First-principles data

HSE06-D3(BJ)//r2SCAN+rVV10 predicts that the reaction H2Se(g) → SeH* + H* (dissociative adsorption) at two bonded surface atoms (bare Si and bare Si) on hydrogen-passivated silicon (110) surface outside the reaction site (1.25 nm² slab cell) (remark: not checked against measurements) has an E_ads before reaction (negative = bound) of -0.97 eV and a ΔE_rxn from the separated reactants to the product of -2.94 eV.